Calculated properties

## F4Li8O5Ta2 in P2/m, #10
r²SCAN+rVV10 results
formation energy: -2.73 eV atom⁻¹

## LiCd2BrCl4 in R3m
HSE06+D3 results
formation energy: -1.40 eV atom⁻¹

## F2Ge2O in C2/m, #12
r²SCAN+rVV10 results
formation energy: -1.83 eV atom⁻¹

## BaI2·H2O in Pnma
r²SCAN+rVV10 results
formation energy: -1.63 eV atom⁻¹
experiment: formation enthalpy -219.8 kcal/mol for BaI2(H2O) (298 K)

## CoH5KRb in Imma, #74
DFT (r2SCAN) results
formation energy: -0.19 eV atom⁻¹

## LaRh in P6_3/mmc, #194
DFT (r2SCAN) results
formation energy: -0.53 eV atom⁻¹
experiment: LaRh (Cmcm): formation enthalpy -113 kJ/mol (298 K, high temperature calorimetry)

## LiIrS2 in R-3m
r²SCAN+rVV10 results
formation energy: -0.82 eV atom⁻¹

## H4Mg2Ni in P-42_1c, #114
DFT (r2SCAN) results
formation energy: -0.27 eV atom⁻¹

## HgPd2 in I4/mmm, #139
DFT (r2SCAN) results
formation energy: -0.17 eV atom⁻¹

## HNb2Ru in I4/mcm, #140
DFT (r2SCAN) results
formation energy: -0.20 eV atom⁻¹

## S3Y2 in I-42d, #122, spin-unpolarized
r²SCAN+rVV10 results
formation energy: -2.39 eV atom⁻¹
experiment: S3Y2 (P21/m): formation enthalpy -1180 kJ/mol, or -2.446 eV/atom (298 K)

## H3Hf5 in R-3m, #166
DFT (r2SCAN) results
formation energy: -0.28 eV atom⁻¹